Co (Fm-3m), (111) surface, 12.2 Å film by WC → DOS near E_F (about ±0.2 eV) 0.971 states/eV per atom, spin polarisation near the Fermi level -67.51 %, max. atomic spin moment m_s 1.755 μ_B